Relaxed structures from a DFT study of Rh(CH2CHCH2) adsorbed on Al/Rh-terminated RhAl(110) precovered with 11.9 Al per nm²

They can include metastable forms and reference structures, such as a clean host or a free molecule. Learned potentials proposed many of the starting structures, and made any amorphous part.

A slab (Al44C3H5Rh33), relaxed in rev-vdW-DF2 with the first 32 atoms held:
85
Lattice="10.3569 0 0 -3.4523 9.7646 0 0 0 25" pbc="T T F"
Rh 0.863 1.221 6
Al 3.452 1.221 6
Rh 6.042 1.221 6
Al 8.631 1.221 6
Al 0 3.662 6
Rh 2.589 3.662 6
Al 5.178 3.662 6
Rh 7.768 3.662 6
Rh -0.863 6.103 6
Al 1.726 6.103 6
Rh 4.315 6.103 6
Al 6.905 6.103 6
Al -1.726 8.544 6
Rh 0.863 8.544 6
Al 3.452 8.544 6
Rh 6.042 8.544 6
Al 0 0 8.114
Rh 2.589 0 8.114
Al 5.178 0 8.114
Rh 7.768 0 8.114
Rh -0.863 2.441 8.114
Al 1.726 2.441 8.114
Rh 4.315 2.441 8.114
Al 6.905 2.441 8.114
Al -1.726 4.882 8.114
Rh 0.863 4.882 8.114
Al 3.452 4.882 8.114
Rh 6.042 4.882 8.114
Rh -2.589 7.324 8.114
Al 0 7.324 8.114
Rh 2.589 7.324 8.114
Al 5.179 7.324 8.114
Rh 0.851 1.228 10.25
Al 3.441 1.217 10.208
Rh 6.043 1.223 10.186
Al 8.631 1.217 10.206
Al 0 3.674 10.237
Rh 2.574 3.673 10.203
Al 5.174 3.66 10.207
Rh 7.765 3.658 10.227
Rh -0.861 6.103 10.219
Al 1.729 6.106 10.245
Rh 4.324 6.096 10.248
Al 6.916 6.107 10.234
Al -1.724 8.546 10.24
Rh 0.866 8.547 10.228
Al 3.453 8.531 10.206
Rh 6.058 8.533 10.2
Rh 4.34 9.738 12.244
Rh 4.284 2.454 12.252
Rh -2.577 7.319 12.341
Rh 2.617 0.007 12.377
Al 5.211 0.047 12.358
Al 1.723 2.448 12.402
Al 6.874 2.398 12.396
Rh 9.475 2.427 12.361
Rh 0.856 4.892 12.35
Al 3.438 4.895 12.426
Rh 6.03 4.862 12.353
Al 8.616 4.859 12.381
Al 0.01 7.335 12.383
Al 5.185 7.322 12.408
Rh 2.591 7.359 12.385
Al -3.436 9.751 12.425
Al 3.558 1.219 14.442
Al 8.541 1.165 14.377
Al 0.017 3.517 14.447
Al 5.173 3.551 14.388
Al 6.787 6.062 14.432
Al 1.805 6.214 14.507
Al -1.647 8.64 14.504
Al 3.408 8.67 14.452
Rh 7.783 3.662 14.682
Al -0.877 6.059 14.824
Al 2.566 3.723 15.048
Al 6.107 8.523 15.045
Al 6.068 1.267 15.602
C 7.647 3.879 16.987
H 8.6 4.379 17.167
H 6.768 4.487 17.218
C 7.594 2.515 17.331
H 8.554 1.984 17.357
C 6.419 1.743 17.595
H 5.535 2.306 17.917
H 6.577 0.812 18.147

A slab (Al44C3H5Rh33), relaxed in rev-vdW-DF2 with the first 32 atoms held:
85
Lattice="10.3569 0 0 -3.4523 9.7646 0 0 0 25" pbc="T T F"
Rh 0.863 1.221 6
Al 3.452 1.221 6
Rh 6.042 1.221 6
Al 8.631 1.221 6
Al 0 3.662 6
Rh 2.589 3.662 6
Al 5.178 3.662 6
Rh 7.768 3.662 6
Rh -0.863 6.103 6
Al 1.726 6.103 6
Rh 4.315 6.103 6
Al 6.905 6.103 6
Al -1.726 8.544 6
Rh 0.863 8.544 6
Al 3.452 8.544 6
Rh 6.042 8.544 6
Al 0 0 8.114
Rh 2.589 0 8.114
Al 5.178 0 8.114
Rh 7.768 0 8.114
Rh -0.863 2.441 8.114
Al 1.726 2.441 8.114
Rh 4.315 2.441 8.114
Al 6.905 2.441 8.114
Al -1.726 4.882 8.114
Rh 0.863 4.882 8.114
Al 3.452 4.882 8.114
Rh 6.042 4.882 8.114
Rh -2.589 7.324 8.114
Al 0 7.324 8.114
Rh 2.589 7.324 8.114
Al 5.179 7.324 8.114
Rh 0.844 1.226 10.198
Al 3.458 1.228 10.186
Rh 6.054 1.214 10.226
Rh 7.79 3.647 10.229
Al 0.003 3.672 10.235
Rh 2.584 3.669 10.2
Al 5.193 3.661 10.206
Rh -0.867 6.101 10.236
Al 1.726 6.106 10.236
Rh 4.319 6.107 10.206
Al 6.909 6.104 10.234
Al -1.746 8.524 10.213
Rh 0.858 8.542 10.21
Rh 6.031 8.556 10.242
Al 8.62 1.212 10.261
Al 3.455 8.546 10.255
Rh -0.856 9.759 12.242
Al 1.729 2.443 12.293
Rh 4.307 2.44 12.271
Rh 6.038 4.864 12.302
Al 0.013 0.025 12.385
Rh 7.748 0.02 12.447
Rh -0.858 2.466 12.39
Al 6.925 2.465 12.426
Rh 0.879 4.883 12.366
Al 3.486 4.896 12.357
Al 8.615 4.896 12.419
Al 0.015 7.339 12.395
Rh 2.599 7.297 12.359
Al 5.168 7.291 12.388
Rh 7.749 7.338 12.365
Al 1.719 9.713 12.36
Al 3.575 1.043 14.358
Al -1.616 8.678 14.405
Al 8.802 1.239 14.51
Rh 1.144 1.335 14.458
Al 5.269 3.635 14.469
Al -0.158 3.731 14.479
Al 6.854 5.847 14.509
Al 1.752 6.141 14.538
Al 3.409 8.327 14.563
Al 2.629 3.549 14.723
Al 6.094 1.117 14.783
Al 6.123 8.383 14.851
Al -0.943 6.262 14.96
C 8.592 2.209 16.295
H 7.701 2.855 16.322
C 0.748 2.182 16.448
C -0.488 3.038 16.381
H 1.596 2.722 16.899
H 0.632 1.23 16.995
H 8.513 1.487 17.132
H -0.531 3.81 17.171

A slab (Al44C3H5Rh33), relaxed in rev-vdW-DF2 with the first 32 atoms held:
85
Lattice="10.3569 0 0 -3.4523 9.7646 0 0 0 25" pbc="T T F"
Rh 0.863 1.221 6
Al 3.452 1.221 6
Rh 6.042 1.221 6
Al 8.631 1.221 6
Al 0 3.662 6
Rh 2.589 3.662 6
Al 5.178 3.662 6
Rh 7.768 3.662 6
Rh -0.863 6.103 6
Al 1.726 6.103 6
Rh 4.315 6.103 6
Al 6.905 6.103 6
Al -1.726 8.544 6
Rh 0.863 8.544 6
Al 3.452 8.544 6
Rh 6.042 8.544 6
Al 0 0 8.114
Rh 2.589 0 8.114
Al 5.178 0 8.114
Rh 7.768 0 8.114
Rh -0.863 2.441 8.114
Al 1.726 2.441 8.114
Rh 4.315 2.441 8.114
Al 6.905 2.441 8.114
Al -1.726 4.882 8.114
Rh 0.863 4.882 8.114
Al 3.452 4.882 8.114
Rh 6.042 4.882 8.114
Rh -2.589 7.324 8.114
Al 0 7.324 8.114
Rh 2.589 7.324 8.114
Al 5.179 7.324 8.114
Rh 0.877 1.208 10.23
Al 3.457 1.233 10.218
Rh 6.031 1.231 10.199
Al 8.643 1.234 10.2
Rh 2.574 3.674 10.236
Al 5.166 3.67 10.225
Rh 7.762 3.661 10.211
Rh -0.851 6.096 10.222
Rh 4.289 6.118 10.241
Al 6.897 6.101 10.221
Al -1.73 8.524 10.215
Rh 0.874 8.536 10.214
Al 3.454 8.548 10.215
Rh 6.053 8.535 10.206
Al 0.004 3.665 10.25
Al 1.716 6.092 10.256
Rh 7.787 0.027 12.246
Al 5.18 0.025 12.342
Rh 4.308 2.441 12.332
Al 8.598 4.841 12.345
Rh 6.028 4.885 12.329
Rh -2.573 7.296 12.332
Rh -0.869 9.746 12.312
Al 1.693 2.426 12.382
Rh 9.479 2.439 12.351
Al 6.888 2.457 12.38
Rh 0.85 4.901 12.44
Al 3.457 4.889 12.421
Al 0.026 7.348 12.365
Rh 2.601 7.342 12.405
Al 5.195 7.333 12.401
Al 6.897 9.758 12.402
Al 3.508 8.669 14.339
Al 3.294 1.179 14.394
Al -1.766 8.618 14.42
Al 8.601 1.261 14.472
Al 5.146 3.849 14.515
Al 6.793 6.054 14.492
Al 1.888 6.154 14.489
Al -0.114 3.49 14.561
Rh 0.837 8.649 14.61
Al -0.901 6.071 14.698
Al 5.914 1.347 14.887
Al 2.546 3.568 14.893
Al 6.057 8.548 15.082
C 2.104 6.44 16.5
C 1.819 7.899 16.626
H 3.128 6.192 16.815
C 0.558 8.467 16.848
H 2.685 8.543 16.822
H 1.388 5.822 17.064
H -0.287 7.816 17.085
H 0.485 9.48 17.245

A slab (Al44C3H5Rh33), relaxed in rev-vdW-DF2 with the first 32 atoms held:
85
Lattice="10.3569 0 0 -3.4523 9.7646 0 0 0 25" pbc="T T F"
Rh 0.863 1.221 6
Al 3.452 1.221 6
Rh 6.042 1.221 6
Al 8.631 1.221 6
Al 0 3.662 6
Rh 2.589 3.662 6
Al 5.178 3.662 6
Rh 7.768 3.662 6
Rh -0.863 6.103 6
Al 1.726 6.103 6
Rh 4.315 6.103 6
Al 6.905 6.103 6
Al -1.726 8.544 6
Rh 0.863 8.544 6
Al 3.452 8.544 6
Rh 6.042 8.544 6
Al 0 0 8.114
Rh 2.589 0 8.114
Al 5.178 0 8.114
Rh 7.768 0 8.114
Rh -0.863 2.441 8.114
Al 1.726 2.441 8.114
Rh 4.315 2.441 8.114
Al 6.905 2.441 8.114
Al -1.726 4.882 8.114
Rh 0.863 4.882 8.114
Al 3.452 4.882 8.114
Rh 6.042 4.882 8.114
Rh -2.589 7.324 8.114
Al 0 7.324 8.114
Rh 2.589 7.324 8.114
Al 5.179 7.324 8.114
Rh 0.879 1.211 10.23
Al 3.469 1.231 10.214
Rh 6.052 1.211 10.222
Al 8.628 1.216 10.25
Al -0.009 3.646 10.2
Rh 2.602 3.654 10.206
Al 5.177 3.669 10.221
Rh 7.766 3.667 10.211
Rh -0.877 6.11 10.2
Al 1.723 6.101 10.215
Rh 4.292 6.123 10.241
Al 6.892 6.112 10.225
Al -1.737 8.535 10.218
Rh 0.874 8.537 10.214
Rh 6.024 8.555 10.236
Al 3.459 8.558 10.256
Rh 0.843 4.855 12.247
Rh 2.604 0.012 12.312
Rh 4.346 2.435 12.332
Al 6.931 2.486 12.346
Rh 6.034 4.895 12.33
Al -0.024 7.314 12.342
Rh 7.764 7.33 12.332
Al 0.002 0.037 12.382
Rh 7.745 0.007 12.44
Rh -0.867 2.456 12.351
Al 1.729 2.451 12.401
Al 3.448 4.864 12.4
Al 8.61 4.894 12.38
Rh 2.575 7.307 12.406
Al 5.173 7.318 12.421
Al 1.711 9.732 12.365
Al 1.625 6.01 14.339
Al 3.367 1.235 14.419
Al -1.742 8.708 14.394
Al -0.05 3.676 14.471
Al 5.186 3.784 14.493
Al 6.716 6.072 14.515
Al 3.456 8.376 14.49
Al 8.752 1.387 14.561
Rh 0.753 8.536 14.609
Al 6.057 1.268 14.698
Al -1.026 6.183 14.887
Al 6.113 8.618 14.894
Al 2.589 3.648 15.081
C 3.255 8.083 16.501
C 1.784 7.865 16.627
H 1.466 6.834 16.823
H 3.829 7.202 16.822
C 0.828 8.865 16.848
H 4.613 0.114 17.085
H 3.597 8.967 17.062
H -0.151 8.595 17.243

A slab (Al44C3H5Rh33), relaxed in rev-vdW-DF2 with the first 32 atoms held:
85
Lattice="10.3569 0 0 -3.4523 9.7646 0 0 0 25" pbc="T T F"
Rh 0.863 1.221 6
Al 3.452 1.221 6
Rh 6.042 1.221 6
Al 8.631 1.221 6
Al 0 3.662 6
Rh 2.589 3.662 6
Al 5.178 3.662 6
Rh 7.768 3.662 6
Rh -0.863 6.103 6
Al 1.726 6.103 6
Rh 4.315 6.103 6
Al 6.905 6.103 6
Al -1.726 8.544 6
Rh 0.863 8.544 6
Al 3.452 8.544 6
Rh 6.042 8.544 6
Al 0 0 8.114
Rh 2.589 0 8.114
Al 5.178 0 8.114
Rh 7.768 0 8.114
Rh -0.863 2.441 8.114
Al 1.726 2.441 8.114
Rh 4.315 2.441 8.114
Al 6.905 2.441 8.114
Al -1.726 4.882 8.114
Rh 0.863 4.882 8.114
Al 3.452 4.882 8.114
Rh 6.042 4.882 8.114
Rh -2.589 7.324 8.114
Al 0 7.324 8.114
Rh 2.589 7.324 8.114
Al 5.179 7.324 8.114
Rh 0.874 1.207 10.228
Al 3.453 1.223 10.206
Rh 6.06 1.214 10.21
Al 8.633 1.218 10.239
Al -0.005 3.661 10.206
Rh 2.591 3.659 10.184
Al 5.18 3.67 10.176
Rh 7.771 3.672 10.214
Al 1.708 6.097 10.198
Rh 4.298 6.112 10.206
Rh 0.841 8.547 10.221
Al 3.455 8.555 10.222
Rh -0.896 6.133 10.26
Al 6.911 6.111 10.258
Al -1.737 8.529 10.275
Rh 6.068 8.527 10.259
Rh 4.318 2.477 12.244
Al 5.188 0.013 12.32
Rh -0.876 2.475 12.322
Rh 6.013 4.844 12.284
Rh 0.882 4.869 12.253
Rh 2.553 7.308 12.289
Al 5.124 7.284 12.322
Rh 2.581 0.042 12.367
Al -0.003 0.07 12.382
Al 6.923 2.443 12.384
Al 1.708 2.466 12.401
Al 3.443 4.89 12.424
Al 8.615 4.899 12.433
Rh 4.309 9.754 12.376
Al -0.035 7.329 12.452
Rh 7.715 7.345 12.663
Al 3.543 1.337 14.35
Al 1.625 6.116 14.41
Al 3.443 8.234 14.433
Al 8.799 1.377 14.525
Al 5.21 3.597 14.487
Al -0.11 3.711 14.461
Al 6.492 5.917 14.473
Rh 0.992 8.657 14.51
Al -1.701 8.891 14.511
Al 5.973 8.59 14.717
Al 6.184 1.044 14.851
Al 2.535 3.706 15.018
Al -1.032 6.133 15.025
C -1.354 8.627 16.516
C 0.102 8.99 16.51
C -1.614 7.146 16.696
H 3.727 0.248 16.871
H 7.689 6.943 16.942
H 0.746 8.296 17.072
H -1.964 9.281 17.162
H -0.996 6.706 17.506
